Calculated properties

The (111) surface of CaNiSi2O6 (C2/c) was studied in r²SCAN+U, where its surface energy equals 1.20 J m⁻².

Neutral Vac_{S} in As2Ca3CdS2Zn (R3m) (S-rich) was studied in r²SCAN+rVV10, where its ΔEf equals 5.39 eV.

K24Mo11O45 (P1) was studied in r2SCAN meta-GGA, where its D_calc equals 2.97 g cm⁻³, its E_hull (compound itself excluded from the hull) equals 33 meV atom⁻¹ and its cohesion energy equals 4.85 eV atom⁻¹.

Cu3InO6Sc2 (P63/mcm) was studied in r2SCAN meta-GGA, where its formation energy equals -2.15 eV atom⁻¹.

Fe2Co2BeAs2 (I4/m) was studied in r2SCAN meta-GGA, where its D_calc equals 7.47 g cm⁻³, its E_hull (compound itself excluded from the hull) equals 197 meV atom⁻¹, its cohesion energy equals 4.09 eV atom⁻¹ and its N(EF) equals 0.56 per eV per atom.

Within r2SCAN meta-GGA, lambda-Ta2O5 (Pbam) is found to have a mean specific surface energy of the Wulff polyhedron of 0.90 J m⁻², a surface area fraction of the dominant form on the equilibrium crystal shape of 56 %, a flatness of the Wulff construction of 1.12, an elongation ratio of the Wulff shape of 1.55, a sphericity Ψ of the equilibrium particle shape of 0.83 and a formation energy at a particle size of 5 nm of -2.969 eV atom⁻¹.

Within r²SCAN+U, Rh2WO6 (P42/mnm) is found to have a G-modulus of 92 GPa and a Young's modulus E of 246 GPa.

GeLi2Se2Sr3 (P-3m1) was studied in HSE06 hybrid DFT, where its calculated energy gap equals 0.09 eV.